DFT results

[PBEsol] Zn3HgS4 in P-43m: atomic volume = 20.7 Å^3/atom